C interstitial near the nitrided SiO₂–4H-SiC(112̄0) interface (2.3 Å into the 4H-SiC from interface 2, bonded to 1 C + 1 N + 1 Si at charge +2, bonded to 4 Si at charge -1) was studied in r²SCAN (remark: one site in one model; shallow levels aren't counted; the defect moves or rebonds away from this site; its depth differs with its charge), where its stable charge with the Fermi level at the VBM of 4H-SiC equals 1 e and its stable charge with the Fermi level at the CBM of 4H-SiC equals -1 e.